- rhombohedral LaAlO3 [R-3c], Ga on La's site: r²SCAN with HSE06 band edges (remark: such peaks were too low in GaN) peak emission energy E_em for hole capture at charge -2 (if radiative) 1.55 eV
- orthorhombic S3Sb2, Co at an interstitial site (Co_{i}): r²SCAN+rVV10 with HSE06 band edges (remark: a lower state may be missing; such peaks were too low in GaN) emission maximum assuming radiative electron capture by a center of charge +2 0.46 eV
- monoclinic Al7InN8 [Cm], Si at an interstitial site (Si_{i}), ordered alloy: r²SCAN with HSE06 band edges (remark: a lower state may be missing; such peaks were too low in GaN) peak emission energy E_em for hole capture at charge 0 (if radiative) 2.42 eV
- Ge4SeS3 [P-1], Pt on Ge's site, an ordered alloy, on the 2i site with 2 S + 1 Se neighbours at a mean 2.48 Å: r²SCAN+rVV10 with HSE06 band edges (remark: such peaks were too low in GaN) emission maximum assuming radiative electron capture by a center of charge 0 0.40 eV
- orthorhombic Bi2O9SrTa2 [Cmc21], Cr replacing Ta (Cr_{Ta}): r²SCAN with HSE06 band edges (remark: a charge may not be stable; such peaks were too low in GaN; this method missed its lab check on levels) emission maximum assuming radiative electron capture by a center of charge 0 1.03 eV
- tetragonal AlInP2 [P-4m2], Nb replacing Al (Nb_{Al}): r²SCAN with HSE06 band edges (remark: such peaks were too low in GaN) emission maximum assuming radiative electron capture by a center of charge +1 1.25 eV
- wurtzite BeO [P63mc], K replacing Be (K_{Be}): r²SCAN with HSE06 band edges + a polaron self-interaction correction (remark: such peaks were too low in GaN; this method missed its lab check on levels) emission maximum assuming radiative electron capture by a center of charge 0 5.48 eV
- YAG (Al5O12Y3) [Ia-3d], Cu replacing Al (Cu_{Al}), Wyckoff 16a site, 6-fold coordinated by O, mean neighbour distance 1.92 Å: r²SCAN with HSE06 band edges (remark: such peaks were too low in GaN; this method missed its lab check on levels) emission maximum assuming radiative electron capture by a center of charge 0 2.20 eV
- rhombohedral BaO3Ti, Pd at an interstitial site (Pd_{i}): r²SCAN with HSE06 band edges (remark: a lower state may be missing; a charge may not be stable; such peaks were too low in GaN) peak emission energy E_em for hole capture at charge +1 (if radiative) 1.82 eV
- GaAl3P4 [P-43m], Cr on Ga's site, an ordered alloy: r²SCAN with HSE06 band edges (remark: such peaks were too low in GaN; this method missed its lab check on levels) peak emission energy E_em for hole capture at charge -1 (if radiative) 1.33 eV
- MgZnO2 [Pmc21], K on Zn's site, an ordered alloy: r²SCAN with HSE06 band edges + a polaron self-interaction correction (remark: such peaks were too low in GaN; this method missed its lab check on levels) emission maximum assuming radiative electron capture by a center of charge 0 1.52 eV
- cubic Al8As7Sb [F-43m], Ir replacing Al (Ir_{Al}), ordered alloy, 16e Wyckoff site, mixed As3Sb1 coordination shell, average bond length 2.49 Å: r²SCAN with HSE06 band edges (remark: such peaks were too low in GaN) emission maximum assuming radiative electron capture by a center of charge +1 0.66 eV
- tetragonal MgSe2Zn [P-4m2], As replacing Se (As_{Se}), ordered alloy: r²SCAN+rVV10 with HSE06 band edges (remark: such peaks were too low in GaN; this method missed its lab check on levels) emission maximum assuming radiative electron capture by a center of charge 0 1.24 eV
- 2H-MoSe2 [P63/mmc], Ce on Mo's site: r²SCAN+rVV10 with HSE06 band edges (remark: such peaks were too low in GaN; not checked against measurements) peak emission energy E_em for hole capture at charge -2 (if radiative) 0.68 eV
- cubic Al4AsSb3 [P-43m], Na replacing Al (Na_{Al}), ordered alloy: r²SCAN+rVV10 with HSE06 band edges (remark: such peaks were too low in GaN) peak emission energy E_em for hole capture at charge -2 (if radiative) 0.60 eV
- rutile F2Mg, vanadium replacing Mg: r²SCAN with HSE06 band edges (remark: such peaks were too low in GaN; this method missed its lab check on levels) peak emission energy E_em for hole capture at charge 0 (if radiative) 3.25 eV